DFT results

K3BrI2 [No. 164]
functional: HSE06
a-axis length: 4.935 angstrom
cell length c: 12.13 angstrom
density: 2.929 g/cm3
mean NN distance: 3.469 angstrom